MgZn₃O₄ (Cc) ((001) in-plane biaxial strain of -3%, no out-of-plane cell relaxation) was studied in LDA, where its harmonic mean of the directional hole effective masses equals 0.766 m_0, its total energy per atom referenced to zero strain equals 21.50 meV/atom and its half-trace of the in-plane stress tensor (compression negative) equals -10.56 GPa.
ScB₃N₄ (Pmm2) was studied in PET-OMat-S (machine-learned potential) (remark: doubtful: it includes the strain energy of another functional's geometry), where its ΔEf equals -0.51 eV per atom.